{"compound": "PtAg2H2", "space_group": "Immm", "system": "+0.75% uniaxial strain along [010]", "method": "GGA-PBEsol", "cell parameter a [Å]": 2.881, "cell parameter along the b axis [Å]": 3.833, "c lattice constant [Å]": 10.32, "theoretical density [g/cm³]": 12.03, "⟨dNN⟩ [Å]": 1.777, "shortest Pt–X distance (X in the first shell) [Å]": 1.680}
{"compound": "trigonal MoHf2CN2", "space_group": "#156", "system": "biaxially strained by -1.5% in the (0001) plane", "method": "GGA-PBE", "atomic volume [Å³ per atom]": 11.2}
{"compound": "CuAlO2", "space_group": "P3m1", "method": "LAK", "remark": "doubtful", "density of states within about 0.2 eV of the Fermi energy [states/eV per atom]": 0.182}
{"compound": "tetragonal Pt-Al compound PtAl3", "space_group": "#123", "method": "GGA-PBE", "atomic volume [Å³ per atom]": 15.7}
{"compound": "trigonal TaNBr", "space_group": "#164", "method": "DFT-LDA", "heat of formation [eV per atom]": -0.78}
{"compound": "rhombohedral ordered In0.5Ga0.5N", "space_group": "#160", "method": "GGA-PBEsol", "atomic volume [Å³ per atom]": 13.4}
{"compound": "1T-HfS2", "space_group": "P-3m1", "system": "+1% uniaxial strain along [11-20]", "method": "DFT-LDA", "calculated Eg (direct) [eV]": 1.564}
{"compound": "trigonal Pt-Co-Ni compound PtCo2Ni", "space_group": "#156", "system": "-0.8% [1-100] uniaxial strain", "method": "GGA-PBEsol", "cell parameter a [Å]": 2.583, "c lattice constant [Å]": 8.150, "theoretical density [g/cm³]": 13.04, "⟨dNN⟩ [Å]": 2.451, "shortest Ni–X distance (X in the first shell) [Å]": 2.430, "maximum first-shell bond length around nickel [Å]": 2.659}
{"compound": "trigonal MoWSTe3", "space_group": "#156", "system": "+1.2% [1-100] uniaxial strain", "method": "B3PW91", "remark": "doubtful: the step to a band edge, which was taken from another method's bands, may not hold here", "calculated Eg [eV]": 0.92}
{"compound": "Pb2HfSnO6", "space_group": "P4/mmm", "method": "GGA-PBE", "atomic volume [Å³ per atom]": 14.2}
{"compound": "hollandite-type Ru4KO8", "method": "GGA-PBEsol", "density of states within about 0.4 eV of the Fermi energy [states/eV per atom]": 0.703}
{"compound": "tetragonal Ni2NCl", "space_group": "#115", "method": "r²SCAN", "remark": "doubtful: it includes the strain energy of another functional's geometry", "heat of formation [eV per atom]": 0.00}